First-principles data

| compound | case | theory | Bader charge on the Na atom [e] | Hirshfeld magnetic moment of Na [μB] | N↑ − N↓ [μB] | closest Na–S distance [Å] | closest Na–Mo distance [Å] |
|---|---|---|---|---|---|---|---|
| one Na atom on free-standing monolayer 1H-MoS2 with one S vacancy in the upper face, at 4% biaxial tension | where it lands from below | r2SCAN+rVV10 | 0.91 | 0.00 | 1 | 2.75 | 3.43 |